Simulation summary

- CaCoO$_3$ (calcium cobalt oxide) (Pnma, No. 62), (100) face: r2SCAN meta-GGA surface energy per unit area 0.77 J m⁻²